{"formula": "short-circuited TiN(111)/AlN(0001)/TiN(111) capacitor with a wurtzite film and Ti-terminated electrodes", "case": "8 cation planes thick, rock-salt TiN strained to fit the film, abrupt single-domain model, with 2/3 N added for each outermost cation at its top interface, at the top electrode", "xc": "r²SCAN+rVV10", "remark": "this method missed its lab check; an electrode reconstructed; includes any change in the interface's bonding", "change in electron barrier height on polarisation reversal (pointing away from the electrode minus towards it) [eV]": 0.19, "λ_eff [angstrom]": 0.006}
{"formula": "short-circuited Pt/o-Hf0.5Zr0.5O2/Pt heterostructure (polar Pca2_1 phase, all layers (111)-oriented)", "case": "6 cation planes thick, ordered alloy, fcc Pt strained to fit the film, abrupt single-domain model, polarization counted from cubic fluorite, with 1/2 O removed for each outermost cation at its top interface, at the top electrode", "xc": "PBEsol on r²SCAN+rVV10 geometries", "remark": "the same calculation in r2SCAN+rVV10 missed its lab check; an electrode reconstructed; includes any change in the interface's bonding", "change in electron barrier height on polarisation reversal (pointing away from the electrode minus towards it) [eV]": -0.06}
{"formula": "shorted capacitor of polar (Pca21) Hf0.5Zr0.5O2 (001) on Ti-ended TiN(111) and under Ir(111)", "case": "8 cation planes thick, ordered alloy, rock-salt TiN and fcc Ir strained to fit the film, abrupt single-domain model, polarization counted from cubic fluorite, at the top electrode", "xc": "RPBE on r²SCAN+rVV10 geometries", "remark": "the same calculation in r2SCAN+rVV10 missed its lab check; the top electrode is strained by up to 6.9%; includes any change in the interface's bonding", "change in electron barrier height on polarisation reversal (pointing away from the electrode minus towards it) [eV]": -0.81}
{"formula": "shorted MIM capacitor with a wurtzite AlN(0001) dielectric and Pt(111) electrodes", "case": "8 cation planes thick, fcc Pt strained to fit the film, single domain, with 1/3 O added for each outermost cation at its top interface, at the top electrode", "xc": "PBEsol on r²SCAN+rVV10 geometries", "remark": "the same calculation in r2SCAN+rVV10 missed its lab check; an electrode reconstructed; an interface reacted; includes any change in the interface's bonding", "change in electron barrier height on polarisation reversal (pointing away from the electrode minus towards it) [eV]": 1.08}
{"formula": "a shorted capacitor of tetragonal (P4mm) PbTiO3 (001) between Cr(001) electrodes", "case": "16 cation planes thick, ending in TiO2 below and PbO above, bcc Cr strained to fit the film, abrupt single-domain model, at the bottom electrode", "xc": "PBEsol with a finer k-mesh on r²SCAN+rVV10 geometries", "remark": "the same calculation in r2SCAN+rVV10 missed its lab check; carriers spilled into the film in r2SCAN+rVV10, so barriers and fields reflect a pinned band edge, not the interface; sensitive to the k-mesh; includes any change in the interface's bonding", "change in electron barrier height on polarisation reversal (pointing away from the electrode minus towards it) [eV]": 0.47}
{"formula": "a shorted capacitor of polar (Pca21) Hf0.5Zr0.5O2 (001) between W(110) electrodes", "case": "8 cation planes thick, ordered alloy, bcc W strained to fit the film, abrupt single-domain model, polarization counted from cubic fluorite, with 1 O removed for each outermost cation at its top interface, at the top electrode", "xc": "LDA on r²SCAN+rVV10 geometries", "remark": "the same calculation in r2SCAN+rVV10 missed its lab check; includes any change in the interface's bonding", "change in electron barrier height on polarisation reversal (pointing away from the electrode minus towards it) [eV]": 0.77}
{"formula": "shorted Hf0.5Zr0.5O2 FeCAP (Pca21 phase, (001) orientation) with RuAl(110) on both sides", "case": "8 cation planes thick, ordered alloy, CsCl-type RuAl strained to fit the film, abrupt single-domain model, polarization counted from cubic fluorite, with 1/2 O added for each outermost cation at its top interface, at the top electrode", "xc": "LDA on r²SCAN+rVV10 geometries", "remark": "the same calculation in r2SCAN+rVV10 missed its lab check; includes any change in the interface's bonding", "change in electron barrier height on polarisation reversal (pointing away from the electrode minus towards it) [eV]": -0.03}
{"formula": "shorted MIM capacitor with a wurtzite Al0.67Sc0.33N(0001) dielectric and Mo(110) electrodes", "case": "8 cation planes thick, ordered alloy with zigzag chains of the rarer cation, bcc Mo strained to fit the film, abrupt single-domain model, with W in place of the metal of the electrode's first plane at its top interface, at the top electrode", "xc": "PBEsol with a finer k-mesh on r²SCAN+rVV10 geometries", "remark": "the same calculation in r2SCAN+rVV10 missed its lab check; includes any change in the interface's bonding", "change in electron barrier height on polarisation reversal (pointing away from the electrode minus towards it) [eV]": -0.45}
{"formula": "MFM capacitor at V = 0 (film: Pca21 Hf0.5Zr0.5O2 (001), both electrodes: TaC (111) with C termination)", "case": "8 cation planes thick, ordered alloy, rock-salt TaC strained to fit the film, single domain, polarization counted from cubic fluorite", "xc": "RPBE on r²SCAN+rVV10 geometries", "remark": "the same calculation in r2SCAN+rVV10 missed its lab check; an electrode reconstructed; an interface reacted; includes any change in the interface's bonding", "change in electron barrier height on polarisation reversal (pointing away from the electrode minus towards it) [eV]": -0.55}
{"formula": "a shorted capacitor of wurtzite Al0.67Sc0.33N (0001) between Pt(111) electrodes", "case": "8 cation planes thick, ordered alloy with zigzag chains of the rarer cation, fcc Pt strained to fit the film, single domain, with 1/3 O added for each outermost cation at its top interface, at the bottom electrode", "xc": "TASK on r²SCAN+rVV10 geometries", "remark": "the same calculation in r2SCAN+rVV10 missed its lab check; an interface reacted; includes any change in the interface's bonding", "change in electron barrier height on polarisation reversal (pointing away from the electrode minus towards it) [eV]": -0.59}
{"formula": "shorted FeCAP made of (001)-oriented Pca21 Hf0.5Zr0.5O2 and Mo(110) electrodes", "case": "8 cation planes thick, ordered alloy, bcc Mo strained to fit the film, abrupt single-domain model, polarization counted from cubic fluorite, with W in place of the metal of the electrode's first plane at its top interface, at the bottom electrode", "xc": "TASK on r²SCAN+rVV10 geometries", "remark": "the same calculation in r2SCAN+rVV10 missed its lab check; includes any change in the interface's bonding", "change in electron barrier height on polarisation reversal (pointing away from the electrode minus towards it) [eV]": -0.02}
{"formula": "shorted Hf0.5Zr0.5O2-based FeCAP (Pca21 phase, (001) orientation) with CoSi2(001) electrodes terminated by silicon", "case": "t = 8 cation layers, ordered alloy, fluorite CoSi2 strain-matched to the film, abrupt monodomain model, P = 0 for cubic fluorite", "xc": "RPBE on r²SCAN+rVV10 geometries", "remark": "the same calculation in r2SCAN+rVV10 missed its lab check; the electrode is strained by up to 5.1%; includes any change in the interface's bonding", "change in electron barrier height on polarisation reversal (pointing away from the electrode minus towards it) [eV]": 0.02}
{"formula": "a shorted capacitor of wurtzite Al0.86B0.14N (0001) between Ti(0001) electrodes", "case": "8 cation planes thick, ordered alloy with zigzag chains of the rarer cation, hcp Ti strained to fit the film, single domain", "xc": "PBEsol on r²SCAN+rVV10 geometries", "remark": "the same calculation in r2SCAN+rVV10 missed its lab check; an electrode reconstructed; an interface reacted; includes any change in the interface's bonding", "change in electron barrier height on polarisation reversal (pointing away from the electrode minus towards it) [eV]": -0.02}
{"formula": "MFM capacitor at V = 0 (film: Pca21 ZrO2 (001), both electrodes: TiN (111) with Ti termination)", "case": "8 cation planes thick, rock-salt TiN strained to fit the film, abrupt single-domain model, polarization counted from cubic fluorite, with 1/2 O added for each outermost cation at its top interface, at the top electrode", "xc": "PBEsol with a finer k-mesh on r²SCAN+rVV10 geometries", "remark": "the same calculation in r2SCAN+rVV10 missed its lab check; a band edge is near the Fermi level in r2SCAN+rVV10, so carriers may spill into the film; electrons in the film probably pin an interface's barrier; includes any change in the interface's bonding", "change in electron barrier height on polarisation reversal (pointing away from the electrode minus towards it) [eV]": 0.17}
{"formula": "a shorted capacitor of polar (Pca21) Hf0.5Zr0.5O2 (001) between Ta-ended TaN(111) electrodes", "case": "8 cation planes thick, ordered alloy, rock-salt TaN strained to fit the film, abrupt single-domain model, polarization counted from cubic fluorite, with 1 O added for each outermost cation at its top interface, at the top electrode", "xc": "RPBE on r²SCAN+rVV10 geometries", "remark": "the same calculation in r2SCAN+rVV10 missed its lab check; an electrode reconstructed; includes any change in the interface's bonding", "change in electron barrier height on polarisation reversal (pointing away from the electrode minus towards it) [eV]": 0.11}
{"formula": "a shorted capacitor of polar (Pca21) ZrO2 (001) between Mo(110) electrodes", "case": "8 cation planes thick, bcc Mo strained to fit the film, abrupt single-domain model, polarization counted from cubic fluorite, with 1/2 O removed and 1/2 N added for each outermost cation at its top interface, at the bottom electrode", "xc": "r²SCAN+rVV10", "remark": "this method missed its lab check; includes any change in the interface's bonding", "change in electron barrier height on polarisation reversal (pointing away from the electrode minus towards it) [eV]": -0.04, "λ_eff [angstrom]": -0.003}
{"formula": "MFM capacitor at V = 0 (film: Pca21 Hf0.5Zr0.5O2 (001), both electrodes: TiN (111) with Ti termination)", "case": "8 cation planes thick, ordered alloy, rock-salt TiN strained to fit the film, abrupt single-domain model, polarization counted from cubic fluorite, with W in place of the metal of the electrode's first plane at its top interface, at the bottom electrode", "xc": "r²SCAN+rVV10", "remark": "this method missed its lab check; includes any change in the interface's bonding", "change in electron barrier height on polarisation reversal (pointing away from the electrode minus towards it) [eV]": 0.58, "λ_eff [angstrom]": 0.049}
{"formula": "shorted PbZr0.5Ti0.5O3-based FeCAP (P4mm phase, (001) orientation) with Ag(001) electrodes", "case": "16 cation planes thick, ending in (Zr,Ti)O2 below and PbO above, ordered alloy, fcc Ag strained to fit the film, single domain, at the top electrode", "xc": "r²SCAN+rVV10", "remark": "this method missed its lab check; sensitive to the k-mesh; an interface reacted; includes any change in the interface's bonding", "change in electron barrier height on polarisation reversal (pointing away from the electrode minus towards it) [eV]": 0.27, "λ_eff [angstrom]": 0.016}
{"formula": "MFM capacitor at V = 0 (film: Pca21 Hf0.5Zr0.5O2 (001), both electrodes: RuO2 (100) with O termination)", "case": "8 cation planes thick, ordered alloy, rutile RuO2 strained to fit the film, abrupt single-domain model, polarization counted from cubic fluorite, with 1/2 O removed and 1/2 N added for each outermost cation at its top interface, at the top electrode", "xc": "spin-polarized r²SCAN+rVV10 on geometries relaxed without spin", "remark": "the same calculation in r2SCAN+rVV10 missed its lab check; an electrode reconstructed; sensitive to spin; includes any change in the interface's bonding", "change in electron barrier height on polarisation reversal (pointing away from the electrode minus towards it) [eV]": 0.99}
{"formula": "shorted FeCAP made of (001)-oriented Pca21 HfO2 and W(110) electrodes", "case": "8 cation planes thick, bcc W strained to fit the film, abrupt single-domain model, polarization counted from cubic fluorite, with 1/2 O removed for each outermost cation at its top interface, at the bottom electrode", "xc": "RPBE on r²SCAN+rVV10 geometries", "remark": "the same calculation in r2SCAN+rVV10 missed its lab check; includes any change in the interface's bonding", "change in electron barrier height on polarisation reversal (pointing away from the electrode minus towards it) [eV]": -0.63}
{"formula": "short-circuited TiN(111)/Al0.67Sc0.33N(0001)/TiN(111) capacitor with a wurtzite film and Ti-terminated electrodes", "case": "8 cation planes thick, ordered alloy with zigzag chains of the rarer cation, rock-salt TiN strained to fit the film, single domain, with 1/3 O added for each outermost cation at its top interface, at the bottom electrode", "xc": "PBEsol with a finer k-mesh on r²SCAN+rVV10 geometries", "remark": "the same calculation in r2SCAN+rVV10 missed its lab check; the electrode is strained by up to 5.6%; an interface reacted; sensitive to spin; carriers spilled into the film in r2SCAN+rVV10, so barriers and fields reflect a pinned band edge, not the interface; includes any change in the interface's bonding", "change in electron barrier height on polarisation reversal (pointing away from the electrode minus towards it) [eV]": -1.08}
{"formula": "wurtzite Zn0.67Mg0.33O(0001) sandwiched between short-circuited N-terminated MoN(0001) electrodes", "case": "single-domain ordered alloy film of 8 cation planes, less abundant cation in zigzag chains, atomically sharp contacts to NiAs-type MoN strained to the film", "xc": "PBEsol with a finer k-mesh on r²SCAN+rVV10 geometries", "remark": "the same calculation in r2SCAN+rVV10 missed its lab check; an electrode reconstructed; carriers spilled into the film in r2SCAN+rVV10, so barriers and fields reflect a pinned band edge, not the interface; includes any change in the interface's bonding", "change in electron barrier height on polarisation reversal (pointing away from the electrode minus towards it) [eV]": 0.56}